DFT results

bare m-ZrO₂(1̄11) surface, etch step NF3(g) → 2 F (each on 1 Zr) + F (on 2 Zr) + N (on 1 O), which forms NO, where the NO is held as a cation (NF3 breaking its N-F bond), 1.33 nm² cell by r²SCAN+rVV10 -> F-N distance at the transition state (a bond that the reaction breaks) 1.71 Å, lower bound on the transition state's imaginary frequency 177 cm-1